| crystal | case | functional | remark | result |
|---|---|---|---|---|
| the reaction Zr(C2H4)I3* → ZrI3* + C2H4* on Al-terminated D023-ZrAl3(110) | - | harmonic transition-state theory on rev-vdW-DF2 | this method missed its lab check on barriers; no saddle was found on the path | log₁₀ of the forward rate constant k_f (s⁻¹) at 200 °C 7.3; log₁₀ of the forward rate constant k_f (s⁻¹) at 300 °C 8.5; log₁₀ of the forward rate constant k_f (s⁻¹) at 400 °C 9.4; log10 k_b (s⁻¹ per site, unit coverages) at 300 °C 10.9 |
| (CH3)3CNH2* → (CH3)3CNH* + H* on Mo(110) precovered with 8.0 Cl/nm² | A = 1.12 nm² | harmonic transition-state theory on r2SCAN+rVV10//rev-vdW-DF2 | the same calculation in rev-vdW-DF2 missed its lab check on clean surfaces' barriers; the layer rearranges into a higher form than its reference, and a lower one may exist; may be too fast, as any rise to the separated fragments isn't counted | log₁₀ of the forward rate constant k_f (s⁻¹) at 200 °C 2.8; log₁₀ of the forward rate constant k_f (s⁻¹) at 300 °C 4.5; log₁₀ of the forward rate constant k_f (s⁻¹) at 400 °C 5.7; log10 of the reactive sticking coefficient at 300 °C, neglecting site blocking by the layer -10.5 |
| bond-breaking step CH3CH2OH* → CH3CH2O* + hydrogen adatom on ruthenium (0001) with a preadsorbed CO density of 9.8 nm⁻² | A = 1.02 nm² | harmonic transition-state theory on r2SCAN+rVV10//rev-vdW-DF2 | the same calculation in rev-vdW-DF2 missed its lab check on clean surfaces' barriers; the barrier may be too high, as the path starts above the reactants' lowest state | log₁₀ of the forward rate constant k_f (s⁻¹) at 200 °C 3.1; log₁₀ of the forward rate constant k_f (s⁻¹) at 300 °C 4.9; log₁₀ of the forward rate constant k_f (s⁻¹) at 400 °C 6.1; log10 k_b (s⁻¹ per site, unit coverages) at 300 °C 0.3 |
| the reaction Rh(PF3)* → Rh* + PF3* on Rh(100) | - | harmonic transition-state theory on rev-vdW-DF2 | this method missed its lab check on barriers; a ligand is bound by another atom than usual; the saddle is mainly another motion than the bond's breaking | log₁₀ of the forward rate constant k_f (s⁻¹) at 200 °C 12.0; log₁₀ of the forward rate constant k_f (s⁻¹) at 300 °C 12.0; log₁₀ of the forward rate constant k_f (s⁻¹) at 400 °C 12.0 |
| reaction Ni(cyclo[C(CHCH3)CHCHCHCH])(EtCp)* → Ni(EtCp)* + cyclo[C(CHCH3)CHCHCHCH]* on Ni(111) | - | harmonic transition-state theory on r2SCAN+rVV10//rev-vdW-DF2 | the same calculation in rev-vdW-DF2 missed its lab check on barriers; its magnetic state may differ from rev-vdW-DF2's; an adsorbate's ring lies on the surface, and has nearly left its metal | log₁₀ of the forward rate constant k_f (s⁻¹) at 200 °C 7.8; log₁₀ of the forward rate constant k_f (s⁻¹) at 300 °C 8.8; log₁₀ of the forward rate constant k_f (s⁻¹) at 400 °C 9.5 |
| the reaction Ir(cod)(Cp)* → Ir(cod)* + (Cp)* on Ir(111) precovered with 5.6 CO per nm² | 1.61 nm² cell, cod: 1,5-cyclooctadiene | harmonic transition-state theory on r2SCAN+rVV10//rev-vdW-DF2 | the same calculation in rev-vdW-DF2 missed its lab check on clean surfaces' barriers; the path may rise further; only an estimate, as no saddle converged; may be too fast, as any rise to the separated fragments isn't counted | log₁₀ of the forward rate constant k_f (s⁻¹) at 200 °C 6.8; log₁₀ of the forward rate constant k_f (s⁻¹) at 300 °C 7.7; log₁₀ of the forward rate constant k_f (s⁻¹) at 400 °C 8.3 |
| the reaction SiHF2* → SiHF* + F* on Si-terminated Mo5Si3(110) | - | harmonic transition-state theory on RPBE//rev-vdW-DF2 | - | log₁₀ of the forward rate constant k_f (s⁻¹) at 200 °C 1.5; log₁₀ of the forward rate constant k_f (s⁻¹) at 300 °C 3.5; log₁₀ of the forward rate constant k_f (s⁻¹) at 400 °C 4.9; log10 k_b (s⁻¹ per site, unit coverages) at 300 °C 8.4 |
| reaction AlH3(N(CH3)3)* → AlH3* + N(CH3)3* on Al-terminated Al3Ti(110) precovered with 7.1 CH3 per nm² | A = 1.4 nm² | harmonic transition-state theory on optB88-vdW//rev-vdW-DF2 | the same calculation in rev-vdW-DF2 missed its lab check on clean surfaces' barriers; an adsorbed state may be short-lived; the layer has a lower arrangement that the search missed; the search may have missed a lower arrangement of the layer; the layer is metastable; may be too fast, as any rise to the separated fragments isn't counted | log₁₀ of the forward rate constant k_f (s⁻¹) at 200 °C 11.1; log₁₀ of the forward rate constant k_f (s⁻¹) at 300 °C 11.6; log₁₀ of the forward rate constant k_f (s⁻¹) at 400 °C 11.9 |
| reaction Ni(tmeda)Cl2* → NiCl2* + tmeda* on Al/Ni-terminated NiAl(110) precovered with 21.9 Ni per nm² | 1.64 nm² cell, tmeda: tetramethylethylenediamine | harmonic transition-state theory on optB88-vdW//rev-vdW-DF2 | the same calculation in rev-vdW-DF2 missed its lab check on clean surfaces' barriers; the program warned about an electronic state; an adsorbed state may be short-lived; the path may rise further; only an estimate, as no saddle converged; may be too fast, as any rise to the separated fragments isn't counted | log₁₀ of the forward rate constant k_f (s⁻¹) at 200 °C 12.8; log₁₀ of the forward rate constant k_f (s⁻¹) at 300 °C 12.9; log₁₀ of the forward rate constant k_f (s⁻¹) at 400 °C 12.9 |
| decomposition of surface-bound CH3NH2 to surface-bound CH3 and NH2 on aluminum-terminated Ni2Al3(10-11) | - | harmonic transition-state theory on RPBE//rev-vdW-DF2 | - | log₁₀ of the forward rate constant k_f (s⁻¹) at 200 °C -1.5; log₁₀ of the forward rate constant k_f (s⁻¹) at 300 °C 1.3; log₁₀ of the forward rate constant k_f (s⁻¹) at 400 °C 3.3; log10 k_b (s⁻¹ per site, unit coverages) at 300 °C -13.5; base-10 logarithm of the reactive sticking coefficient at 300 °C -8.8 |
| the reaction Si2H6* → 2 SiH3* on Si-terminated Mo3Si(110) precovered with 3.7 PF3 per nm² | 1.35 nm² cell | harmonic transition-state theory on r2SCAN+rVV10//rev-vdW-DF2 | the same calculation in rev-vdW-DF2 missed its lab check on clean surfaces' barriers; the layer rearranges into a higher form than its reference, and a lower one may exist; the saddle is mainly another motion than the bond's breaking | log₁₀ of the forward rate constant k_f (s⁻¹) at 200 °C 10.9; log₁₀ of the forward rate constant k_f (s⁻¹) at 300 °C 11.1; log₁₀ of the forward rate constant k_f (s⁻¹) at 400 °C 11.3; log10 k_b (s⁻¹ per site, unit coverages) at 300 °C 5.6; log10 of the reactive sticking coefficient at 300 °C, neglecting site blocking by the layer 0.0 |
| the reaction SiBrI* → SiBr* + I* on Si-terminated ZrSi2(021) (axes c < a < b) | - | harmonic transition-state theory on optB88-vdW//rev-vdW-DF2 | the same calculation in rev-vdW-DF2 missed its lab check on barriers | log₁₀ of the forward rate constant k_f (s⁻¹) at 200 °C 11.0; log₁₀ of the forward rate constant k_f (s⁻¹) at 300 °C 11.2; log₁₀ of the forward rate constant k_f (s⁻¹) at 400 °C 11.4; log10 k_b (s⁻¹ per site, unit coverages) at 300 °C 2.9 |
| scission of surface-bound Hf(NH)Br4 into surface-bound HfBr4 and NH on the Hf/N termination of HfN(100) | - | harmonic transition-state theory on RPBE//rev-vdW-DF2 | the saddle has no imaginary mode on a rigid slab; the barrier may be too low, as DFT didn't follow the whole path | log₁₀ of the forward rate constant k_f (s⁻¹) at 200 °C -9.9; log₁₀ of the forward rate constant k_f (s⁻¹) at 300 °C -6.0; log₁₀ of the forward rate constant k_f (s⁻¹) at 400 °C -3.3; log10 k_b (s⁻¹ per site, unit coverages) at 300 °C 2.7 |
| surface reaction cyclo[CH2CH2CH2CHCH](ads) → cyclo[CH2CH2CHCHCH](ads) + H(ads) on RuAl(110) with mixed Al/Ru termination | - | harmonic transition-state theory on rev-vdW-DF2 | this method missed its lab check on barriers | log₁₀ of the forward rate constant k_f (s⁻¹) at 200 °C 10.6; log₁₀ of the forward rate constant k_f (s⁻¹) at 300 °C 11.1; log₁₀ of the forward rate constant k_f (s⁻¹) at 400 °C 11.4; log10 k_b (s⁻¹ per site, unit coverages) at 300 °C 7.6; base-10 logarithm of the reactive sticking coefficient at 300 °C 0.0 |
| cleavage of SiH2Cl2* into SiHCl2* and H* on the (100) face of Co/Si-terminated CoSi predosed with 3.2 Me-amd per square nanometre | 1.56 nm² cell, Me-amd: N,N'-dimethylacetamidinate | harmonic transition-state theory on RPBE//rev-vdW-DF2 | it may split as it lands; the layer has a lower arrangement that the search missed; only an estimate, as no saddle converged; the reactant is unbound in this method, so this means little | log₁₀ of the forward rate constant k_f (s⁻¹) at 200 °C -1.0; log₁₀ of the forward rate constant k_f (s⁻¹) at 300 °C 1.0; log₁₀ of the forward rate constant k_f (s⁻¹) at 400 °C 2.5 |
| the reaction SiH3N(CH3)2* → N(CH3)2* + SiH3* on Si-terminated CoSi2(111) precovered with 9.0 Cl per nm² | 1.12 nm² cell | harmonic transition-state theory on rev-vdW-DF2 | this method missed its lab check on clean surfaces' barriers; the surface itself rearranges; the layer rearranges into a higher form than its reference, and a lower one may exist; may include a further rebuilding of the surface; a lower path may have been missed; no saddle, and the path may rise further; may be too fast, as any rise to the separated fragments isn't counted | log₁₀ of the forward rate constant k_f (s⁻¹) at 200 °C -15.2; log₁₀ of the forward rate constant k_f (s⁻¹) at 300 °C -10.3; log₁₀ of the forward rate constant k_f (s⁻¹) at 400 °C -6.8; log10 of the reactive sticking coefficient at 300 °C, neglecting site blocking by the layer -23.1 |